- FrGa3I8 (C2/m, #12): r2SCAN+rVV10 average volume of francium atoms by Bader partitioning 47.3 Å3, average volume of gallium atoms by Bader partitioning 18.5 Å3, average volume of iodine atoms by Bader partitioning 51.7 Å3
- Ba2CoRuO6 (C2/m, #12): r2SCAN+U average volume of barium atoms by Bader partitioning 21.7 Å3, average volume of cobalt atoms by Bader partitioning 7.4 Å3, average volume of ruthenium atoms by Bader partitioning 9.6 Å3, average volume of oxygen atoms by Bader partitioning 12.2 Å3
- Ra2GdCu2CoO7 (Pmmm): r2SCAN+U average volume of radium atoms by Bader partitioning 24.9 Å3, average volume of gadolinium atoms by Bader partitioning 13.6 Å3, average volume of copper atoms by Bader partitioning 10.2 Å3, average volume of cobalt atoms by Bader partitioning 12.2 Å3, average volume of oxygen atoms by Bader partitioning 12.5 Å3
- Sr2PdPt (P21/m, #11): DFT-r2SCAN average volume of strontium atoms by Bader partitioning 20.1 Å3, average volume of palladium atoms by Bader partitioning 31.6 Å3, average volume of platinum atoms by Bader partitioning 34.9 Å3